## triclinic TaWS3Se (space group No. 1)
r2SCAN+D3(BJ) results
lattice parameter a: 3.281 angstrom
cell parameter along the b axis: 5.693 angstrom
lattice constant c: 12.82 angstrom

## tetragonal Ba2Cu3BiO6(101) surface (space group No. 123), film 11.0 angstroms in thickness
HSE06 results
mean density of states in a window of roughly ±0.2 eV centred on EF: 0.190 states/eV per atom